## intermetallic Ba2Ga5Sn3 [No. 15], 119Sn Mössbauer effect
DFT (r2SCAN) results
⟨δ⟩ relative to CaSnO3 or SnO2: 2.10 mm/s

## Ba4Sn3O10 (barium tin oxide) [No. 64], 119Sn Mössbauer effect
DFT (r2SCAN) results
⟨δ⟩ relative to CaSnO3 or SnO2: 0.28 mm/s

## intermetallic Ca2Ir2GaSn3 [No. 8], 119Sn Mössbauer effect
DFT (r2SCAN) results
⟨δ⟩ relative to CaSnO3 or SnO2: 1.76 mm/s

## intermetallic In13Sn3 [No. 38], 119Sn Mössbauer effect
DFT (r2SCAN) results
⟨δ⟩ relative to CaSnO3 or SnO2: 2.69 mm/s

## intermetallic La3RuSn [No. 6], 119Sn Mössbauer effect
DFT (r2SCAN) results
⟨δ⟩ relative to CaSnO3 or SnO2: 1.88 mm/s

## intermetallic Ba2CaPt4Sn3 [No. 115], 119Sn Mössbauer effect
DFT (r2SCAN) results
⟨δ⟩ relative to CaSnO3 or SnO2: 1.74 mm/s

## intermetallic Ca2Pt2ZnSn3 [No. 8], 119Sn Mössbauer effect
DFT (r2SCAN) results
⟨δ⟩ relative to CaSnO3 or SnO2: 1.84 mm/s

## alpha-SnF2 [C2/c], 119Sn Mössbauer spectrum
DFT (r2SCAN) results
⟨δ⟩ relative to CaSnO3 or SnO2: 3.52 mm/s

## Y4Ga2Sn5 [P2/m], 119Sn Mössbauer spectrum
DFT (r2SCAN) results
⟨δ⟩ relative to CaSnO3 or SnO2: 2.03 mm/s

## intermetallic TiSn2 [No. 70], 119Sn Mössbauer effect
DFT (r2SCAN) results
⟨δ⟩ relative to CaSnO3 or SnO2: 2.25 mm/s

## triclinic tin(II) diphosphate, 119Sn Mössbauer effect
DFT (r2SCAN) results
⟨δ⟩ relative to CaSnO3 or SnO2: 3.59 mm/s

## Nb6Sn5 [Immm], 119Sn Mössbauer spectrum
DFT (r2SCAN) results
⟨δ⟩ relative to CaSnO3 or SnO2: 1.72 mm/s

## intermetallic AgAuSn2 [No. 11], 119Sn Mössbauer effect
DFT (r2SCAN) results
⟨δ⟩ relative to CaSnO3 or SnO2: 2.56 mm/s

## La2NiRhSn4 [Amm2], 119Sn Mössbauer spectrum
DFT (r2SCAN) results
⟨δ⟩ relative to CaSnO3 or SnO2: 1.79 mm/s

## CaLa2Rh4Sn3 [P-4m2], 119Sn Mössbauer spectrum
DFT (r2SCAN) results
⟨δ⟩ relative to CaSnO3 or SnO2: 1.69 mm/s

## intermetallic La4MnSn8 [No. 25], 119Sn Mössbauer effect
DFT (r2SCAN) results
⟨δ⟩ relative to CaSnO3 or SnO2: 2.15 mm/s

## intermetallic In7Sn5Bi [No. 8], 119Sn Mössbauer effect
DFT (r2SCAN) results
⟨δ⟩ relative to CaSnO3 or SnO2: 2.56 mm/s

## intermetallic La4CuSn8 [No. 25], 119Sn Mössbauer effect
DFT (r2SCAN) results
⟨δ⟩ relative to CaSnO3 or SnO2: 2.13 mm/s

## intermetallic Sr2PdAg3Sn4 [No. 115], 119Sn Mössbauer effect
DFT (r2SCAN) results
⟨δ⟩ relative to CaSnO3 or SnO2: 2.03 mm/s

## intermetallic Sr3MgSn3 [No. 12], 119Sn Mössbauer effect
DFT (r2SCAN) results
⟨δ⟩ relative to CaSnO3 or SnO2: 1.93 mm/s

## intermetallic BaIr2Sn2 [No. 129], 119Sn Mössbauer effect
DFT (r2SCAN) results
⟨δ⟩ relative to CaSnO3 or SnO2: 1.69 mm/s

## ordered Zr2.5Ti2.5Sn3 [No. 38], 119Sn Mössbauer effect
DFT (r2SCAN) results
⟨δ⟩ relative to CaSnO3 or SnO2: 1.66 mm/s

## Sn2Te3 (tin telluride) [No. 62], 119Sn Mössbauer effect
r²SCAN+rVV10 results
⟨δ⟩ relative to CaSnO3 or SnO2: 2.95 mm/s

## intermetallic MgSn2Bi [No. 11], 119Sn Mössbauer effect
r²SCAN+rVV10 results
⟨δ⟩ relative to CaSnO3 or SnO2: 2.59 mm/s

## Ba2MgPt2Sn3 [Cm], 119Sn Mössbauer spectrum
DFT (r2SCAN) results
⟨δ⟩ relative to CaSnO3 or SnO2: 1.95 mm/s

## Y8InSn5 [I-4], 119Sn Mössbauer spectrum
DFT (r2SCAN) results
⟨δ⟩ relative to CaSnO3 or SnO2: 1.83 mm/s

## Mg2In12Sn5 [C2/m], 119Sn Mössbauer spectrum
DFT (r2SCAN) results
⟨δ⟩ relative to CaSnO3 or SnO2: 2.61 mm/s

## intermetallic YCuSn2 [No. 129], 119Sn Mössbauer effect
DFT (r2SCAN) results
⟨δ⟩ relative to CaSnO3 or SnO2: 2.07 mm/s

## intermetallic Sr2Pd3ZnSn4 [No. 115], 119Sn Mössbauer effect
DFT (r2SCAN) results
⟨δ⟩ relative to CaSnO3 or SnO2: 1.87 mm/s

## BaSn2P2 (barium tin phosphide) [No. 105], 119Sn Mössbauer effect
r²SCAN+rVV10 results
⟨δ⟩ relative to CaSnO3 or SnO2: 1.84 mm/s

## Sn5S2Br6 [No. 12], 119Sn Mössbauer effect
r²SCAN+rVV10 results
⟨δ⟩ relative to CaSnO3 or SnO2: 3.85 mm/s

## intermetallic SrMg3Sn2 [No. 12], 119Sn Mössbauer effect
DFT (r2SCAN) results
⟨δ⟩ relative to CaSnO3 or SnO2: 1.91 mm/s